First-principles data

Calculations on tetragonal Sr2AuIn7 [P4mm] with r²SCAN yield a gold 5d occupation number per atom of 9.6, a normalized first moment of the occupied Au 5d projected density of states about EF of -4.91 eV, an indium 5s occupation number per atom of 1.2, a normalized first moment of the occupied In 5s projected density of states about EF of -5.69 eV, an indium 5p occupation number per atom of 2.3 and a normalized first moment of the occupied In 5p projected density of states about EF of -2.99 eV.